[r²SCAN+rVV10] Cl6 K2 Ni1 (P4/mmm, tetragonal): maximum on-site magnetic moment = 1.50 μ_B, J_s = 0.00 T, E(lowest non-FM order) − E(FM) = -188 meV per magnetic atom
[r²SCAN+U] Co1 O2 Tl1 (I-42d, tetragonal): maximum on-site magnetic moment = 2.73 μ_B, J_s = 0.00 T, E(lowest non-FM order) − E(FM) = -285 meV per magnetic atom